Calculated properties

[r2SCAN+rVV10] C14H11DyN2O11 (P-1): electron effective mass m* = 5.70 m₀
[r²SCAN] Gd2O9W2 (Pbcn, No. 60): electron effective mass m* = 3.00 m₀
[r²SCAN] Ba4InO8Re (Cmmm, No. 65): electron effective mass m* = 7.10 m₀
[r²SCAN] ClO4Y3 (Cmcm, No. 63): electron effective mass m* = 0.55 m₀